Computed values

At the HSE06 on r2SCAN geometries level, a Ga atom (bonded to 4 O; 3.78 Å from the defect) at an O vacancy holding two H (charge 0; as two H on metals; the missing O was bonded to 2 Ga and 1 Zn; nearest metals Ga at 1.8 Å, Ga at 2.1 Å, Zn at 2.1 Å, Ga at 3.5 Å and Zn at 3.7 Å) in amorphous GaZnO_x (Ga/Zn = 1/1) (remark: such values missed their lab check; a learned potential made the glass) shows a quadrupole coupling C_Q of ⁷¹Ga of -21.6 MHz. At the r2SCAN level, a Ga atom (bonded to 4 O at 1.86 to 1.91 Å) in a-InGaZnO (In:Ga:Zn = 2:3:1) (quenched sample no. 8, free of defects) (remark: such values missed their lab check; a learned potential made the glass) shows a quadrupole coupling C_Q of ⁷¹Ga of -11.2 MHz and a field-gradient asymmetry η of 0.81. At the r2SCAN level, a Ga atom (bonded to 4 O; 3.80 Å from the defect) at an O vacancy holding one H (charge -1; as H on metal; the missing O was bonded to 1 In, 1 Ga and 1 Zn; nearest metals Ga at 1.7 Å, In at 2.0 Å, Zn at 2.2 Å, Ga at 3.2 Å and Ga at 3.7 Å) in amorphous In-Ga-Zn oxide (In:Ga:Zn = 1:4:1) (remark: such values missed their lab check; a learned potential made the glass; metals trap two of the electrons, and in HSE06 such forms are almost never as stable as charge +1) shows a quadrupole coupling C_Q of ⁷¹Ga of 14.2 MHz and a field-gradient asymmetry η of 0.58. At the r2SCAN level, a Ga atom (bonded to 4 O at 1.83 to 1.88 Å) in amorphous GaZnO_x (Ga/Zn = 2/1) (quenched sample no. 5, free of defects) (remark: such values missed their lab check; a learned potential made the glass) shows a quadrupole coupling C_Q of ⁷¹Ga of 9.8 MHz and a field-gradient asymmetry η of 0.76. According to HSE06 on r2SCAN geometries, a Ga atom (bonded to 4 O at 1.80 to 1.89 Å) in amorphous GaZnO_x (Ga/Zn = 5/1) (quenched sample no. 3, free of defects) (remark: such values missed their lab check; a learned potential made the glass) has a quadrupole coupling C_Q of ⁷¹Ga of -11.4 MHz. At the HSE06 on r2SCAN geometries level, a Ga atom (bonded to 6 O; 3.71 Å from the defect) at an O vacancy holding one H (charge -1; as H on metal; the missing O was bonded to 1 In and 2 Ga; nearest metals Ga at 1.7 Å, In at 1.9 Å, Ga at 2.1 Å, Ga at 3.1 Å and Ga at 3.6 Å) in amorphous In-Ga oxide (In:Ga = 1:5) (remark: such values missed their lab check; a learned potential made the glass; metals trap two of the electrons, and in HSE06 such forms are almost never as stable as charge +1) shows a quadrupole coupling C_Q of ⁷¹Ga of -12.9 MHz. At the HSE06 on r2SCAN geometries level, a Ga atom (bonded to 5 O at 1.83 to 2.32 Å) in amorphous InGaO_x (In/Ga = 1/2) (quenched sample no. 6, free of defects) (remark: such values missed their lab check; a learned potential made the glass) shows a quadrupole coupling C_Q of ⁷¹Ga of 27.2 MHz. At the r2SCAN level, a Ga atom (bonded to 4 O; 2.88 Å from the defect) at interstitial H (charge -1; as H on metal; nearest metals Ga at 1.6 Å, Ga at 2.7 Å, Ga at 2.9 Å, Zn at 3.2 Å and Zn at 3.4 Å) in a-InGaZnO (In:Ga:Zn = 1:2:1) (remark: such values missed their lab check; a learned potential made the glass; usually not the lowest form at this charge) shows a quadrupole coupling C_Q of ⁷¹Ga of 18.8 MHz and a field-gradient asymmetry η of 0.19.